DFT results

Calculations on a shorted capacitor of polar (Pca21) Hf0.5Zr0.5O2 (001) between Ta-ended TaN(111) electrodes (4 cation planes thick, ordered alloy, rock-salt TaN strained to fit the film, abrupt single-domain model, polarization counted from cubic fluorite, at the interface that the polarization points away from) with r²SCAN+rVV10 (remark: not checked against measurements; an electrode reconstructed) yield an areal density of contacts from the film's Hf to the electrode's Ta of 12.6 per nm², a shortest length of contacts from the film's Hf to the electrode's Ta of 3.01 Å and a mean length of contacts from the film's Hf to the electrode's Ta of 3.53 Å.